{"compound": "hexagonal NbAu2 (11-20)/tetragonal Co2B (101)", "method": "r²SCAN+rVV10", "W_sep [J m⁻²]": 3.84, "shortest distance across the interface [Å]": 2.35, "Φ(NbAu2) − Φ(Co2B) [eV]": 0.728}
{"compound": "trigonal InSiTe3 (0001)/hexagonal SrIn2P2 (0001)", "method": "r²SCAN+rVV10", "W_sep [J m⁻²]": 0.853, "shortest distance across the interface [Å]": 3.30, "interfacial dipole shift [eV]": 0.463}